First-principles data

With r²SCAN, we obtain for Ba2Fe2GeO7 in P21 (element: O) a mean O 1s core-level shift due to screening of 1.44 eV.